B3LYP-D4/C-PCM run on second intermediate in the cleavage of the Hf–O bond of the HfO₂ cluster model Hf(OH)₃-OHf(OH)₃ by HF₂⁻ in aqueous solution, 6 further explicit waters, etchant at 1 mol/L, a path on which the metal first binds the new group; at this point: with the bond whole and a new group other than water on the metal finished: r(Hf–O_leaving) = 2.156 Å